Compound; Symmetry; System; Method; Remark; Substitution energy [eV]
YSc3In2N6; Pm, monoclinic; Pb at the In position (site 2 of 2), substitution level 1/4; LDA; doubtful: it includes the strain energy of another functional's geometry; 2.65
HfTa2Nb3C6; P3m1, trigonal; N at the C position (site 5 of 6), substitution level 1/24; BEEF-vdW; doubtful: it includes the strain energy of another functional's geometry; -0.80
HfTiN; P3m1, trigonal; C at the N position, substitution level 1/9; r2SCAN; -; 1.87
ordered Zr0.5Ti0.5SnSe4; P3m1, trigonal; Pb at the Sn position (site 2 of 2), substitution level 1/6; LDA; doubtful: it includes the strain energy of another functional's geometry; 0.90
L12 MnPt3; Pm-3m, cubic; As at the Mn position, substitution level 1/8; PBEsol; -; 1.11
CrFeNi6; P4/mmm, tetragonal; Pt at the Ni position (next to 2 Cr, 2 Fe and 8 Ni), substitution level 1/24; r2SCAN+rVV10; doubtful: it includes the strain energy of another functional's geometry; -0.47
Ba4BiSe2; I4_1/amd, tetragonal; La at the Ba position, substitution level 1/16; PBEsol; -; 0.66
Li7AuN2; Cmmm, orthorhombic; Si at the N position, substitution level 1/12; r2SCAN+rVV10; -; 2.23